DFT results

Task: estimate the r²SCAN result for the (10-10) facet of intermetallic Lu5Ir3 in P6_3/mcm, hexagonal.
Answer: γ_surf 1.4 J/m^2

Q: What does r²SCAN give for the (110) facet of intermetallic ZrPt2Zn in Fm-3m, cubic?
A: The γ_surf is 1.4 J/m^2.